Computed values

1. trigonal C$_2$NZr$_3$ (10-10) surface (P-3m1), 5.7-Å-thick slab: HSE06 (remark: doubtful: it includes the strain energy of another functional's geometry) γ$_{surf}$ 3.9 J m-2
2. tetragonal AsFrNa$_2$S$_4$ (100) surface (I-42m), 3.6-Å-thick slab: SCAN+rVV10 (remark: doubtful: it includes the strain energy of another functional's geometry) γ$_{surf}$ 0.3 J m-2
3. monoclinic AgLa$_2$Si (010) surface (P2$_1$/m), 4.4-Å-thick slab: PET-MAD-S 1.6 (machine-learned potential) γ$_{surf}$ 0.9 J m-2
4. monoclinic Ag$_4$Ba$_3$Sn$_2$ (010) surface (C2/m), 7.2-Å-thick slab: HSE06 (remark: doubtful: it includes the strain energy of another functional's geometry) γ$_{surf}$ 0.6 J m-2
5. tetragonal Ag$_2$GeHgSe$_4$ (100) surface (I-42m), 14.7-Å-thick slab: r²SCAN+D3(BJ) γ$_{surf}$ 0.5 J m-2
6. orthorhombic AgInSrZn$_2$ (100) surface (Imm2), 6.5-Å-thick slab: HISS (remark: doubtful: it includes the strain energy of another functional's geometry) γ$_{surf}$ 0.7 J m-2
7. orthorhombic In$_2$O$_5$Sn (001) surface (Cmcm), 15.7-Å-thick slab: r²SCAN γ$_{surf}$ 1.2 J m-2
8. tetragonal Mo$_6$W (101) surface (I4/mmm), 9.3-Å-thick slab: PBEsol γ$_{surf}$ 3.6 J m-2